Computed values

a-InGaO (In:Ga = 1:2), O atom (bonded to 3 In and 1 Ga; to 2 In and 1 Ga without the defect; 2.74 Å from the defect) at an O vacancy (charge +2; the missing O was bonded to 4 In; nearest metals In at 2.0 Å, In at 2.2 Å, In at 2.5 Å, Ga at 3.2 Å and In at 3.5 Å); LAK on r²SCAN geometries (remark: such values missed their lab check; a learned potential made the glass; includes a lasting rearrangement of the glass); ¹⁷O QCC (C_Q) 5.69 MHz
bare (100) face of TiN, reaction [C6H5S]* + Ru(tmm)(CO)3 → [C6H5S]Ru(tmm)(CO)2* + CO (Ru(tmm)(CO)3 = tricarbonyl(trimethylenemethane)ruthenium) at a full inhibitor layer of benzenethiol (bound by PhSH → C6H5S* + ½ H2; 2.8 per nm²), 1.78 nm² cell, gas at 10 Pa; transition-state theory on r²SCAN+rVV10 (remark: not checked against measurements; a higher saddle may lie on the way; a spectator ligand has slipped on or left its metal; an unconfirmed saddle; with estimated vibrations); log10 of the back-reaction rate constant in s⁻¹ at 250 °C 4.2; decadic logarithm of the reaction probability per incident molecule at 250 °C -16.0
Cl-covered Si(001)-2×1, strained by −1.5% in its plane, reaction H(g) + Cl* → HCl(g) (abstraction by a radical) at a surface Si atom, 2.29 nm² cell; HSE06-D3(BJ)//r²SCAN+rVV10 with a CCSD(T) cluster correction (remark: r2SCAN+rVV10 missed its lab check on barriers); activation energy from the adsorbed state 0.52 eV; ΔE‡ measured from the infinitely separated reactants 0.51 eV; reverse activation barrier measured from the adsorbed final state 1.09 eV; overall activation energy, largest rise from any state to a later one, with desorption included 0.52 eV
Fe3C-type Pt3Si, r2SCAN structure, axes c < a < b; HSE06 + Boltzmann transport with a constant mean free path (remark: not checked against measurements); transverse orbital magnetoresistance Δρ/ρ at Bλ = 100 T nm (averaged over three axes) 4.5 %; transverse orbital magnetoresistance Δρ/ρ at Bλ = 1000 T nm (averaged over three axes) 100 %; longitudinal orbital magnetoresistance Δρ/ρ at Bℓ = 100 T nm, averaged over three axes 2.8 %; longitudinal orbital magnetoresistance Δρ/ρ at Bℓ = 1000 T nm, averaged over three axes 42 %
a-In–Ga–Zn–O with cation ratio In:Ga:Zn = 2:2:1, O atom (bonded to 1 In, 1 Ga and 1 Zn; 3.71 Å from the defect) at interstitial H (charge -1; as H on metal; nearest metals Zn at 1.6 Å, In at 2.1 Å, Ga at 2.7 Å, In at 2.8 Å and In at 3.3 Å); r²SCAN (remark: not checked against measurements; a learned potential made the glass; usually not the lowest form at this charge; includes a lasting rearrangement of the glass; without the cell's charged background, about 0.2 eV higher per unit of positive charge; with the core hole its sign may differ); initial-state oxygen 1s core-electron binding energy minus its mean value in the film without defects -0.25 eV; initial-state contribution to the O 1s binding energy shift, referenced to the same atom with no defect present 0.10 eV
wurtzite ZnO with Mg on 16.7% of the cation sites, stress-free, one quasi-random Zn40Mg8O48 cell; r²SCAN+rVV10 (remark: not checked against measurements); ε_⊥(0) relative to c at fixed strain 7.92; static dielectric constant along c at fixed strain 8.80
gaseous Zn(OSiMe3), name: (trimethylsiloxo)zinc; ωB97M-V without VV10//ωB97X-D3(BJ) (remark: not checked against measurements); isotropic static electronic polarizability 14.7 Å^3
a-InZnO (In:Zn = 2:1), O vacancy holding two H (charge +1; as two H on metals; the missing O was bonded to 2 In and 2 Zn; nearest metals Zn at 2.1 Å, In at 2.3 Å, In at 2.5 Å, In at 3.0 Å and Zn at 3.3 Å); HSE06 (remark: not checked against measurements; a learned potential made the glass; the structure isn't a minimum in HSE06); energy of charge state q minus the mean energy of states q−1 and q+1 (q is never stable when positive) 2.91 eV
clean (0001) surface of ruthenium, butanethiol adsorbed, 1.01 nm² cell, gas at 10 Pa; transition-state theory on rev-vdW-DF2//r²SCAN+rVV10 (remark: this method missed its lab check on desorption); log10 of the equilibrium fractional coverage by the intact molecule at 250 °C, ignoring reactions 0.0
gaseous CoOCl, name: chlorooxocobalt; ωB97M-V//ωB97X-D3(BJ); multiplicity of the electronic ground state 5
O vacancy near the interface of amorphous HfO2 on monolayer WSe2, 6.3 Å into the amorphous HfO2 from interface 2, at a site bonded to 3 Hf; r²SCAN+rVV10 (remark: one site in one model; shallow levels aren't counted; the defect moves or rebonds away from this site; a lower structure may be missing); equilibrium defect charge for any Fermi-level position within the band gap of monolayer WSe2 2 e
amorphous Si3N4 surface with 4.3 NH2 nm⁻² and 4.3 NH nm⁻², reaction [C2H3O2]* + Ru(EtCp)(dmpd) → dmpd* + [C2H3O2]Ru(EtCp) (Ru(EtCp)(dmpd) = (2,4-dimethylpentadienyl)(ethylcyclopentadienyl)ruthenium) at a full inhibitor layer of acetic acid (bound by AcOH + NH2* → C2H3O2* + NH3; 4.3 per nm²), less one molecule per cell,, 1.16 nm² cell, gas at 10 Pa; transition-state theory on rev-vdW-DF2//r²SCAN+rVV10 (remark: not checked against measurements; from a constrained structure, not a true saddle; its edge-sharing tetrahedra may be unusually reactive; one patch of a glass that a learned potential made; the final products' energy is unknown; the slab has a lower form; with estimated vibrations); log10 of the net turnover frequency in s⁻¹ at 150 °C, neglecting competing reactions -49.8; log10 of the net turnover frequency in s⁻¹ at 250 °C, neglecting competing reactions -40.5; log10 of the net turnover frequency in s⁻¹ at 350 °C, neglecting competing reactions -34.1
CH3CHO(ads) → CH3CO(ads) + H(ads) on the Cu(111) surface; RPBE//rev-vdW-DF2 (remark: the reactant is unbound in this method, so this means little); activation energy from the adsorbed reactant 1.12 eV
amorphous Ga-Zn oxide (Ga:Zn = 5:1), Ga atom (bonded to 4 O at 1.82 to 1.85 Å), defect-free, quenched sample 2; LAK on r²SCAN geometries (remark: such values missed their lab check; a learned potential made the glass); quadrupole interaction constant C_Q of the ⁷¹Ga nucleus 11.7 MHz
Au_S in free-standing monolayer 2H-MoS2; HSE06 (remark: not checked against measurements); formation energy when neutral (from fcc Au and α-S) 3.36 eV
decomposition of adsorbed C2H5 to adsorbed CH3 and adsorbed CH2 on Al-terminated θ-CuAl2(001); harmonic transition-state theory on optB88-vdW//rev-vdW-DF2 (remark: the same calculation in rev-vdW-DF2 missed its lab check on barriers); log10 of the forward rate constant in s⁻¹ at 200 °C -4.6; log10 of the forward rate constant in s⁻¹ at 300 °C -1.5; log10 of the forward rate constant in s⁻¹ at 400 °C 0.7; 300 °C reverse rate constant per site at unit coverages, log10(k/s⁻¹) -6.6
Mo (Im-3m), free-standing 1.18 nm thick (111) film, 13 atomic layers, 300 K, current along [10-1], by projection on atomic spheres; r²SCAN; fraction of the ballistic conductance carried by layer 1 from the top 10.6 %; fraction of the ballistic conductance carried by layer 2 from the top 6.4 %; fraction of the ballistic conductance carried by layer 3 from the top 9.0 %; fraction of the ballistic conductance carried by layer 4 from the top 7.4 %; fraction of the ballistic conductance carried by layer 5 from the top 5.2 %; fraction of the ballistic conductance carried by layer 6 from the top 9.0 %
isolated neutral As–Cs atom pair, lowest electronic state found, spin-unrestricted; scalar-relativistic ωB97M-V (remark: unlike r2SCAN's); net unpaired electron count at an internuclear distance of 0.45 Å 2
O vacancy close to the Al0.25Ga0.75N(0001)/Al2O3 interface, 1.1 Å into the amorphous Al2O3 from interface 2, the N face, (000-1), of Al0.25Ga0.75N against Al2O3, at a site bonded to 3 Al; HISS (remark: one site in one model; one charge is only metastable; the glass itself may hold the carrier; the defect moves or rebonds away from this site; not converged with the cell's size; the same calculation in HSE06 missed its lab check); thermodynamic charge transition level ε(-1/-2) referenced to the Al0.25Ga0.75N valence band maximum 4.86 eV
α-cristobalite SiO2(101) with 4.9 Q³ silanols/nm², C atom (in C3H10N, which has no bond to the surface; bonded to 3 H and N) of reacted HNEtMe (turned into C3H10N (with H from the slab, with no bond to the surface)), coverage 0.61 per nm²; r²SCAN ΔSCF on r²SCAN+rVV10 geometries (remark: not checked against measurements; other products may be lower); core-level C 1s binding-energy shift (relative to C bonded to 3 H and N in gaseous HNEtMe) 1.14 eV; initial-state part of the C 1s shift (relative to C bonded to 3 H and N in gaseous HNEtMe) 1.75 eV; final-state (screening) part of the C 1s shift (relative to C bonded to 3 H and N in gaseous HNEtMe) -0.61 eV
gas-phase reaction Sb(iBu)3 → SbH(iBu)2 + Me2C=CH2; ωB97M(2)//PBE0-D3(BJ) (remark: not checked against measurements); reaction enthalpy ΔH_r at T = 298 K 94.5 kJ mol⁻¹
the reaction Ir(CH2CHCH2)(CO)3* → Ir(CO)3* + CH2CHCH2* on Al/Ir-terminated IrAl(110); rev-vdW-DF2 (remark: this method missed its lab check); activation energy from the adsorbed reactant 0.47 eV; transition-state energy referenced to the vapour-phase reactant -3.14 eV
the reaction Ir(acac)2* + H* → Ir(acac)* + Hacac* on Ir(111), Hacac: acetylacetone (enol), acac: acetylacetonate; r²SCAN+rVV10//rev-vdW-DF2 (remark: this method puts whole depositions too far uphill); reaction energy with each species adsorbed separately -0.02 eV
rutile GeO2 (P42/mnm), interstitial Cr; r²SCAN with HSE06 band edges (remark: a lower state may be missing; an unsure finite-size correction); zero-phonon line energy E_ZPL for capture of a hole by the defect with charge +2 2.88 eV; reorganization energy for hole capture by the q = +2 defect 1.80 eV; average vibrational quantum for hole capture by a center of charge +2 56 meV; lower-bound Huang-Rhys factor for capture of a hole by the defect with charge +2 31.9; classical NMP hole-capture barrier (initial charge state +2) 0.16 eV; photoluminescence linewidth at 300 K for recombination of a valence-band hole with the defect in charge state +2 0.84 eV
WF6 adsorption on Ge(100)-2×1 with a single H on each atom of every dimer, coverage 0.78 per nm², intact; r²SCAN+rVV10 (remark: the gap nearly closes, so it's sensitive to the cell and method); Q_Bader(adsorbate), net -0.15 e; ΔE_vac on adsorption 0.22 eV
Cl_i defect in amorphous In-Zn oxide, cation ratio In:Zn = 1:1, at a site where it rests at charge -1 as a chloride ion, with Cl bonded to Zn at 2.33 Å, Zn at 2.61 Å, Zn at 2.72 Å, Fermi level at the conduction band minimum, against ½Cl2; HSE06 (relaxed in HSE06) (remark: a learned potential made the glass; not checked against measurements; one site in one model); E_f (q = -1) -0.34 eV
AlI adsorbed on Al/Ni-terminated NiAl(110); optB88-vdW//rev-vdW-DF2 (remark: the same calculation in rev-vdW-DF2 missed its lab check on binding energies); harmonic Gibbs free energy of adsorption at 10 Pa and 200 °C -1.12 eV; harmonic Gibbs free energy of adsorption at 10 Pa and 300 °C -0.87 eV; harmonic Gibbs free energy of adsorption at 10 Pa and 400 °C -0.62 eV
the reaction Mo(NH2)F2* → Mo(NH2)F* + F* on Mo/N-terminated β-Mo2N(001); harmonic transition-state theory on RPBE//rev-vdW-DF2; log10 of the forward rate constant in s⁻¹ at 200 °C 7.2; log10 of the forward rate constant in s⁻¹ at 300 °C 8.2; log10 of the forward rate constant in s⁻¹ at 400 °C 8.8; 300 °C reverse rate constant per site at unit coverages, log10(k/s⁻¹) 8.2
wurtzite ZnO (P63mc), S on O's site next to a vacancy of Zn, charge -2, atom: Zn with 3 O at 1.98 to 1.99 Å and 1 S at 2.24 Å, 2.2 Å from the defect; PBEsol ΔSCF on r²SCAN geometries (remark: such values missed their lab check, which had only other elements); Zn 2p binding energy shift with respect to the pristine bulk -0.65 eV
non-crystalline HfO2, reaction Hf-O + HCl → Hf-Cl + H-O of one molecule with one Hf-O bond, at one 2.12 Å bond picked as typical, with the attacked Hf bonded to 6 O, and the leaving O to 4 Hf at angles of 89°, 102° and 137° to the bond; PBE0-D3(BJ) on r²SCAN+rVV10 geometries (remark: a learned potential made the glass; the molecule falls apart with no barrier); theoretical zone-centre energy gap of the cell at the product geometry 5.94 eV
the reaction CH2C(C)N* → CH2CC* + N* on Si-terminated hexagonal MoSi2(10-11); RPBE//rev-vdW-DF2 (remark: not checked against measurements); reaction energy with each species adsorbed separately 0.59 eV
a free-standing (100) film of 6 cation layers cut from monoclinic (P21/c) Hf0.5Zr0.5O2, Hf and Zr in alternate planes, 2×1 cell, bare; one-shot HSE06 on r²SCAN+rVV10 orbitals and geometries (remark: not checked against measurements); surface energy σ (mean of both faces) 1.72 J/m²; energy with respect to the bulk monoclinic (P21/c) phase 490.3 meV per cation